GaInPd9Ta (I4/mmm) was studied in BEEF-vdW (remark: doubtful: it includes the strain energy of another functional's geometry), where its E_mix (ref. TaPd9Ga2 and TaPd9In2, both I4/mmm) equals 2.824 meV/atom.